Computed values

Q: What does r2SCAN give for Sr5Pt2Zn5(001) surface (No. 12)?
A: The surface formation energy is 0.6 J/m².

Q: What does r2SCAN give for Bi12RhTa2ReO28(01-1) surface (No. 1)?
A: The surface formation energy is 0.6 J/m².

Q: What does r2SCAN+rVV10 give for the (10-11) facet of silver monoiodide (AgI) (No. 164)?
A: The surface formation energy is 0.2 J/m².

Task: estimate the r2SCAN result for Mg16Cd7Sb2Te23(100) surface (No. 1).
Answer: surface formation energy 0.3 J/m²

Task: estimate the r2SCAN result for SrPbIn2Ge8N14(101) surface (No. 81) (remark: perhaps lowered by a distortion).
Answer: surface formation energy 1.4 J/m²

Q: What does r2SCAN give for LiFe2Ir4Ga(103) surface (No. 141)?
A: The surface formation energy is 2.4 J/m².

Task: estimate the r2SCAN result for Ti2W2AlC3(10-10) surface (No. 194).
Answer: surface formation energy 2.1 J/m²

Q: What does r2SCAN+U+rVV10 give for Cs2Y2Ti3O10(001) surface (No. 2)?
A: The surface formation energy is 0.2 J/m².

Task: estimate the r2SCAN result for K3Sc7Zr3S15(152) surface (No. 8).
Answer: surface formation energy 0.5 J/m²

Q: What does r2SCAN give for HfTa2Nb2W12Os2(601) surface (No. 12)?
A: The surface formation energy is 3.5 J/m².

Q: What does r2SCAN give for the (20-21) surface of NiCu8Ge3 (P63) (no spin)?
A: The surface formation energy is 1.3 J/m².

Task: estimate the r2SCAN result for the (0001) surface of Hf2TiW3 (P63/mmc).
Answer: surface formation energy 2.9 J/m²

Q: What does r2SCAN give for CaHf2ZrN4(01-15) surface (No. 166)?
A: The surface formation energy is 1.7 J/m².

Q: What does r2SCAN give for PrPtSb(0001) surface (No. 187)?
A: The surface formation energy is 1.1 J/m².

Task: estimate the r2SCAN+rVV10 result for the (001) surface of Ba2AlSbTe2 (Pnma).
Answer: surface formation energy 0.5 J/m²

Q: What does r2SCAN give for HfW7N12(2-1-14) surface (No. 162)?
A: The surface formation energy is 2.2 J/m².